Simulation summary

| compound | space group | functional | remark | ΔHf [eV per atom] |
|---|---|---|---|---|
| Fe3Mn | P-6m2 | DFT-PBEsol | doubtful | -0.04 |